Computed values

Interstitial Ar in wurtzite GaN [P63mc] was studied in r²SCAN with HSE06 band edges (remark: the carriers may be the host's own; a lower state may be missing), where its max. stable charge state q equals 2 e and its minimum stable charge state equals 0.00 e. Within HSE06, a substitutional lithium impurity at the hafnium site (Li$_{\mathrm{Hf}}$) in hafnium(IV) oxide (HfO$_{2}$) [Pca2$_{1}$, #29] (remark: a further charge may be stable) is found to have a max. stable charge state q of 1 e and a minimum stable charge state of -3 e. Within r²SCAN with HSE06 band edges, a substitutional tungsten impurity at the gallium site (W$_{\mathrm{Ga}}$) in gallium monophosphide (GaP) is found to have a max. stable charge state q of 1 e and a minimum stable charge state of -1 e. Within HSE06, a substitutional molybdenum impurity at the tellurium site (Mo$_{\mathrm{Te}}$) in alpha-tellurium(IV) oxide is found to have a max. stable charge state q of 2 e and a minimum stable charge state of -2 e. Interstitial cobalt (Co$_{\mathrm{i}}$) in alpha-aluminium trifluoride was studied in HSE06 (remark: a lower state may be missing; the carriers may be the host's own; a charge may not be stable; the guest may have taken a host atom's site; this method missed its lab check), where its max. stable charge state q equals 3 e. Within r²SCAN+rVV10 with HSE06 band edges, a substitutional zirconium impurity at the bismuth site (Zr$_{\mathrm{Bi}}$) in BiSbTe$_{3}$ [P2/m, #10] (ordered alloy) (remark: a further charge may be stable; this method missed its lab check) is found to have a max. stable charge state q of 1 e and a minimum stable charge state of 0.00 e. Within HSE06, a substitutional fluorine impurity at the oxygen site (F$_{\mathrm{O}}$) in zeta-diniobium pentoxide (8f site, 2-fold Nb coordination, ⟨d⟩ = 1.94 Å) (remark: a further charge may be stable; this method missed its lab check) is found to have a max. stable charge state q of 1 e and a minimum stable charge state of 0.00 e. Within DD-RSH-CAM, a substitutional aluminum impurity at the gallium site (Al$_{\mathrm{Ga}}$) in IGZO (ZnInGaO$_{4}$) [R3m, #160] (remark: the carriers may be the host's own; a charge may not be stable) is found to have a max. stable charge state q of 2 e. Within HSE06, a substitutional tin impurity at the boron site (Sn$_{\mathrm{B}}$) in h-boron nitride [P6$_{3}$/mmc, #194] (remark: this method missed its lab check) is found to have a max. stable charge state q of 1 e and a minimum stable charge state of -1 e. Within HSE06, interstitial Au in wurtzite AlN [P63mc] (remark: a lower state may be missing; a charge may not be stable; a further charge may be stable; this method missed its lab check) is found to have a max. stable charge state q of 2 e. A substitutional hafnium impurity at the tantalum site (Hf$_{\mathrm{Ta}}$) in B-ditantalum pentoxide [C2/c, #15] was studied in HSE06 (remark: a further charge may be stable), where its max. stable charge state q equals 1 e and its minimum stable charge state equals -1 e. A substitutional magnesium impurity at the hafnium site (Mg$_{\mathrm{Hf}}$) in hafnium zirconate (HfZrO$_{4}$) [Cmmm, #65] was studied in HSE06, where its max. stable charge state q equals 2 e and its minimum stable charge state equals -2 e. Within HSE06, interstitial carbon (C$_{\mathrm{i}}$) in molybdenite (moly disulfide) [P6$_{3}$/mmc, #194] (remark: a lower state may be missing; this method missed its lab check) is found to have a max. stable charge state q of 0.00 e. Within r²SCAN+rVV10 with HSE06 band edges, Na on W's site in 2H-WSe2 [P63/mmc] is found to have a max. stable charge state q of 0.00 e and a minimum stable charge state of -2 e. Within DD-RSH-CAM, a substitutional hydrogen impurity at the nitrogen site (H$_{\mathrm{N}}$) in indium mononitride (InN) (remark: a further charge may be stable; this method missed its lab check) is found to have a max. stable charge state q of 2 e and a minimum stable charge state of 0.00 e. Within r²SCAN+rVV10 with HSE06 band edges, interstitial carbon (C$_{\mathrm{i}}$) in Ge$_{4}$Se$_{3}$S [P$\bar{1}$, #2] (ordered alloy) (remark: a lower state may be missing; a charge may not be stable) is found to have a max. stable charge state q of 2 e. Within DD-RSH-CAM, Pd on Zr's site in ZrO2 [P42/nmc] (remark: a further charge may be stable) is found to have a max. stable charge state q of 6 e and a minimum stable charge state of -4 e. A substitutional rhenium impurity at the titanium site (Re$_{\mathrm{Ti}}$) in anatase titanium(IV) oxide [I4$_{1}$/amd, #141] was studied in DD-RSH-CAM, where its max. stable charge state q equals 3 e and its minimum stable charge state equals -1 e. Interstitial Ni in α-Al2O3 [R-3c] was studied in r²SCAN with HSE06 band edges (remark: a lower state may be missing; the carriers may be the host's own; a charge may not be stable), where its max. stable charge state q equals 4 e. Interstitial ruthenium (Ru$_{\mathrm{i}}$) in wurtzite beryllium monoxide [P6$_{3}$mc, #186] was studied in DD-RSH-CAM (remark: a lower state may be missing; a further charge may be stable; the carriers may be the host's own; a charge may not be stable; this method missed its lab check), where its max. stable charge state q equals 5 e. Within DD-RSH-CAM, a substitutional rhodium impurity at the gallium site (Rh$_{\mathrm{Ga}}$) in gallium monoarsenide (GaAs) is found to have a max. stable charge state q of 1 e. Within r²SCAN with HSE06 band edges, N on Ge's site in zinc-blende GeSi [F-43m] (remark: this method missed its lab check) is found to have a max. stable charge state q of 0.00 e and a minimum stable charge state of -1 e. Zr_S in free-standing monolayer 1T-ZrS$_{2}$ was studied in HSE06 (remark: a further charge may be stable; a charge is only barely stable), where its upper limit of the stable charge-state range equals 2 e and its lowest stable charge state equals -1 e. Hf on C's site in 3C-SiC [F-43m] was studied in HSE06 (remark: a charge may not be stable), where its max. stable charge state q equals 4 e. Interstitial tungsten (W$_{\mathrm{i}}$) in ferroelectric lithium metatantalate [R3c, #161] was studied in r²SCAN with HSE06 band edges (remark: a lower state may be missing; a further charge may be stable; the guest may have taken a host atom's site), where its max. stable charge state q equals 6 e. Within HSE06, interstitial potassium (K$_{\mathrm{i}}$) in germanium (Ge) (remark: a lower state may be missing; this method missed its lab check) is found to have a max. stable charge state q of 1 e and a minimum stable charge state of 0.00 e. Within DD-RSH-CAM, a substitutional tin impurity at the arsenic site (Sn$_{\mathrm{As}}$) in aluminium arsenide (AlAs) (remark: a charge may not be stable; this method missed its lab check) is found to have a max. stable charge state q of 2 e. A substitutional tungsten impurity at the aluminum site (W$_{\mathrm{Al}}$) in aluminium antimonide (AlSb) was studied in DD-RSH-CAM, where its max. stable charge state q equals 1 e and its minimum stable charge state equals -1 e. Within HSE06, interstitial ruthenium (Ru$_{\mathrm{i}}$) in indium monophosphide (InP) (remark: a lower state may be missing; a charge may not be stable; this method missed its lab check) is found to have a max. stable charge state q of 2 e. Interstitial Na in Ta3N5 [Cmcm] was studied in HSE06 (remark: a lower state may be missing; this method missed its lab check), where its max. stable charge state q equals 1 e and its minimum stable charge state equals 0.00 e. Within DD-RSH-CAM, a substitutional gold impurity at the cadmium site (Au$_{\mathrm{Cd}}$) in cadmium(II) telluride (CdTe) (remark: a further charge may be stable; this method missed its lab check) is found to have a max. stable charge state q of 0.00 e and a minimum stable charge state of -1 e. A substitutional arsenic impurity at the oxygen site (As$_{\mathrm{O}}$) in cassiterite (tin(IV) oxide) was studied in HSE06 (remark: a further charge may be stable; not checked against measurements), where its max. stable charge state q equals 5 e.